- huntite-type TbAl<sub>3</sub>B<sub>4</sub>O<sub>12</sub>, Cl atom occupying an O lattice site (Cl<sub>O</sub>) (site 1 of 3), 1 in 24: r2SCAN meta-GGA M<sub>tot</sub> per cell 11 μB, maximum atom-resolved spin moment 5.370 μB
- chalcopyrite MgSiAs<sub>2</sub>, Fe atom occupying a Si lattice site (Fe<sub>Si</sub>), 1 in 8: r²SCAN+SOC M<sub>tot</sub> per cell 4.004 μB, maximum atom-resolved spin moment 3.331 μB, magnitude of the largest atomic orbital magnetic moment 0.061 μB
- Cu<sub>3</sub>P<sub>2</sub>O<sub>8</sub> (R3, #146), neutral O vacancy (V<sub>O</sub>) (2-fold site), 26-atom cell: r2SCAN meta-GGA (remark: not the ground state) M<sub>tot</sub> per cell 6 μB, maximum atom-resolved spin moment 0.700 μB
- Ca<sub>2</sub>Mn<sub>2</sub>O<sub>2</sub>SSe (P1, #1), neutral Mn vacancy (V<sub>Mn</sub>) (9-fold site), 32-atom cell: r²SCAN+rVV10 M<sub>tot</sub> per cell 3 μB, maximum atom-resolved spin moment 4.015 μB
- rocksalt SnTe (Fm-3m, #225), Ta atom occupying a Sn lattice site (Ta<sub>Sn</sub>), 1 in 16: r2SCAN meta-GGA M<sub>tot</sub> per cell 3 μB, maximum atom-resolved spin moment 1.924 μB
- Sr<sub>3</sub>NiPtO<sub>6</sub> (R-3c, #167), neutral F at an interstitial site (F<sub>i</sub>), 44-atom cell: r2SCAN meta-GGA M<sub>tot</sub> per cell 8.999 μB, maximum atom-resolved spin moment 1.717 μB
- Al<sub>10</sub>Ge<sub>2</sub>O<sub>19</sub> (Cmc2<sub>1</sub>, #36), N atom occupying an O lattice site (N<sub>O</sub>) (site 15 of 15), 1 in 38: r2SCAN meta-GGA M<sub>tot</sub> per cell 1 μB, maximum atom-resolved spin moment 0.633 μB
- MnSe (Amm2, #38), Sb atom occupying a Se lattice site (Sb<sub>Se</sub>) (5-fold site), 1 in 12: r2SCAN meta-GGA M<sub>tot</sub> per cell 1 μB, maximum atom-resolved spin moment 4.366 μB